DFT results

Within r²SCAN, HfMn2 (P63/mmc) (element: H) is found to have a mean hydrogen binding energy in the H-filled host of 0.21 eV. RhAcN (P4/mmm, tetragonal) (element: H) was studied in r²SCAN, where its mean hydrogen binding energy in the H-filled host equals 0.32 eV.